DFT results

a-InGaZnO4 cooled at a rate of 3 × 10¹² K/s, In atom (neighbours O at 2.12, 2.12, 2.19 and 2.20 Å; H at 1.81 Å; nearest metal Zn at 3.21 Å; 1.81 Å from the defect) at an O vacancy holding two H (charge 0; as two H on metals; the missing O was bonded to 3 Ga; nearest metals Ga at 1.6 Å, Ga at 2.1 Å, Ga at 2.8 Å, Ga at 2.9 Å and Zn at 3.3 Å)
functional: HSE06 on r²SCAN geometries
remark: such values missed their lab check, which had only other elements; a learned potential made the glass; includes a lasting rearrangement of the glass
C_Q (e²qQ/h) of ¹¹⁵In: 226 MHz
quadrupole asymmetry parameter η: 0.75